| Compound | Space group | System | Functional | Remark | Result |
|---|---|---|---|---|---|
| K2NiF4-type SrLaCoO₄ | I4mm | temp. 300 K | r2SCAN+U | - | frequency below which heat is carried in 100 nm grains (50%) 99 cm-1; frequency below which heat is carried in 100 nm grains (90%) 299 cm-1 |
| AgMg3(CO3)4 | C2 | at 300 K | r²SCAN | - | lattice thermal conductivity within one 100 nm grain (a) 3.0 W/(m K); lattice thermal conductivity within one 100 nm grain (b) 2.5 W/(m K); lattice thermal conductivity within one 100 nm grain (c) 3.4 W/(m K) |
| ZnInGaS₄ | I4̄ | temp. 600 K | r²SCAN | - | lattice thermal conductivity 4.6 W/(m K); isotopically pure lattice thermal conductivity 4.6 W/(m K); lattice thermal conductivity in 100 nm grains 2.6 W/(m K); lattice thermal diffusivity 2.6 mm²/s; isochoric heat capacity 1.77 MJ/(m³ K); heat capacity weighted anharmonic linewidth percent of frequency 2.6 |
| In2IrO6 | P42/mnm | - | r²SCAN | - | vibrational free energy (50 K) 66 meV/atom; vibrational free energy (100 K) 65 meV/atom; vibrational free energy (200 K) 55 meV/atom; vibrational free energy (298 K) 38 meV/atom; vibrational free energy (600 K) -50 meV/atom; vibrational free energy (1000 K) -222 meV/atom |
| BaY₂F₈ | C2/m | hole-type charge carriers | HSE06 + SOC | The holes are so heavy that they may hop rather than move in bands, which the calculation assumes | Seebeck coefficient at 600 K (doping 1e+18 per cm³) 819 μV/K; Seebeck coefficient at 600 K (doping 1e+19 per cm³) 621 μV/K; Seebeck coefficient at 600 K (doping 1e+20 per cm³) 423 μV/K; Seebeck coefficient at 600 K (doping 1e+21 per cm³) 224 μV/K |
| CuSi₂P₃ | Imm2 | - | r2SCAN + SOC | The undoped crystal's own electrons and holes change the coefficient by 10 μV/K or more up to 10²⁰ per cm³ at 300 K, up to 10²⁰ at 600 K and up to 10²⁰ at 900 K, and the second set's often at heavier doping and lower temperature too. Those values, of which some even have their sign reversed, hang on the overlap, and on giving electrons and holes the same relaxation time. r2SCAN can close a real gap. HSE06 gives these bands a gap of 0.27 eV | undoped conductivity over relaxation time (300 K) 7.2 ×10¹⁸ per Ω m s; undoped conductivity over relaxation time (600 K) 13 ×10¹⁸ per Ω m s; undoped conductivity over relaxation time (900 K) 20 ×10¹⁸ per Ω m s |
| SrNb₄O₁₁ | P6₃22 | - | r²SCAN | - | highest mode slope 5.0 cm-1/GPa; highest mode Gruneisen parameter 0.97; least Gruneisen parameter of modes from 50 cm-1 -1.86; bulk modulus 173 GPa |
| ordered Zr₀.₅Ti₀.₅O₂ | I4₁/a | - | r²SCAN | - | percent change of axes for 1 percent of volume (a) 0.26; percent change of axes for 1 percent of volume (c) 0.48 |
| Cr₂AlC | R3̄m | - | r²SCAN | - | percent change of axes for 1 percent of volume (a) 0.34; percent change of axes for 1 percent of volume (c) 0.32 |
| Y₃CoO₆ | Cmc2₁ | - | r2SCAN+U and HSE06 | - | largest shear thickness coupling k2 3.9 %; largest clamped film e31f 0.66 C/m²; largest harvesting figure 3.5 GPa |
| HoSeF | Pnma | temp. 300 K | r²SCAN | - | lattice thermal conductivity (a) 3.0 W/(m K); lattice thermal conductivity (b) 6.5 W/(m K); lattice thermal conductivity (c) 3.6 W/(m K) |
| YTa7O19 | P-6c2 | - | r²SCAN | - | thermal expansion at 300 K (a) 8.4 ppm/K; thermal expansion at 300 K (b) 8.4 ppm/K; thermal expansion at 300 K (c) 0.6 ppm/K |
| CuBe2GaS4 | I-42m | - | r²SCAN | - | vibrational free energy (50 K) 56 meV/atom; vibrational free energy (100 K) 54 meV/atom; vibrational free energy (200 K) 44 meV/atom; vibrational free energy (298 K) 26 meV/atom; vibrational free energy (600 K) -69 meV/atom; vibrational free energy (1000 K) -252 meV/atom |
| AgCuGa₂Se₄ | I4̄ | temp. 300 K | r²SCAN | - | lattice thermal conductivity 2.1 W/(m K); isotopically pure lattice thermal conductivity 2.1 W/(m K); lattice thermal conductivity in 100 nm grains 1.2 W/(m K); lattice thermal diffusivity 1.3 mm²/s; isochoric heat capacity 1.69 MJ/(m³ K); heat capacity weighted anharmonic linewidth percent of frequency 3.5 |
| CaAlSiN₃ | P2₁ | electron transport | HSE06 + SOC | - | highest power factor over relaxation time (300 K) 5.3 ×10¹⁰ W/(m K² s); highest power factor over relaxation time (600 K) 14 ×10¹⁰ W/(m K² s); highest power factor over relaxation time (900 K) 32 ×10¹⁰ W/(m K² s) |
| KAl₂(PO₄)₂(OH)·4H₂O | Pba2 | - | r2SCAN+rVV10 and r2SCAN | - | elastic constant (C44) 33.2 GPa; elastic constant (C55) 36.6 GPa; elastic constant (C66) 56.6 GPa |